First-principles data

Within DFT (PBEsol), wurtzite zinc(II) oxide is found to have a hole mass (harmonic mean over directions) of 0.419 m_e. When it is measured, the hole mass is 0.59 m_e (overall value).

Ni4Au3 (I4/mmm, no. 139) (spin polarization neglected) was studied in r²SCAN-L, where its calculated band gap equals 0.00 eV.

ZrMoSi2C4 (P3m1, no. 156) (P3m1-type order, 20% pairs of dissimilar atoms) was studied in DFT (r2SCAN), where its energy relative to the P3m1 order with 40% unlike pairs equals -88.60 meV/atom.

Within r²SCAN+rVV10, La4PtZn2Pd (Pmm2) is found to have a density of states within about 0.2 eV of the Fermi level of 0.903 states/eV per atom.

Ta3Co2Cu3 (P-62m) was studied in DFT (PBEsol), where its density of states within about 0.2 eV of the Fermi level equals 0.626 states/eV per atom.

Pb2ZnSeTe2 (I4/mmm) was studied in DFT (r2SCAN), where its density equals 7.204 g/cm³, its mean distance to the nearest neighbour equals 2.691 Å, its lattice constant a equals 4.576 Å, its lattice constant c equals 17.91 Å and its mean distance from the Zn site to its 6 nearest neighbours equals 3.027 Å.

Within hybrid DFT (HSE06), Pt4Co4Ga (I4/mmm, no. 139) is found to have a density of states within about 0.2 eV of the Fermi level of 0.359 states/eV per atom, a spin polarisation near the Fermi level of -42.80 % and a largest spin moment on one atom of 2.229 μB.

Hg2Mg5S4Se3 (R3m, no. 160) was studied in DFT (PBEsol), where its hole mass (harmonic mean over directions) equals 0.233 m_e.

Within hybrid DFT (HSE06), ZrSiO4 (zirconium orthosilicate) (I41/amd, no. 141) is found to have a calculated band gap of 6.51 eV. In experiments on it, the band gap is 6.5 eV (body-centred tetragonal, approximate experimental value).

Na2MgBr2Cl2 (I4/mmm, no. 139) was studied in DFT (PBEsol), where its volume equals 25.7 Å³/atom.

Hf2FeCu (P4/mmm, no. 123) was studied in DFT (r2SCAN), where its formation energy equals -0.10 eV/atom.

TiAgZn2 (Fm-3m, no. 225) was studied in PBEsol+SOC, where its density of states within about 0.2 eV of the Fermi level equals 0.612 states/eV per atom, its mean Fermi velocity equals 3.397 10⁵ m/s, its shear modulus (Hill average) equals 48.94 GPa, its Young's modulus (Hill average) equals 129.7 GPa, its elastic constant C11 equals 153.0 GPa and its elastic constant C12 equals 108.7 GPa.

WOs2Ni (P4/mmm, no. 123) was studied in DFT (r2SCAN), where its bulk modulus equals 340 GPa.

Within r²SCAN+rVV10, CaSnCl4 (C2/m, no. 12) (same cell size and shape as CaSnBr4) is found to have a hole mass (harmonic mean over directions) of 1.511 m_e.

Hf5FeZn4 (P4/mmm, no. 123) was studied in hybrid DFT (HSE06), where its calculated band gap equals 0.00 eV.

Sn2PtSe6 (P-3m1, no. 164) (same cell size and shape as Sn2PtS6) was studied in hybrid DFT (HSE06), where its calculated band gap equals 0.34 eV.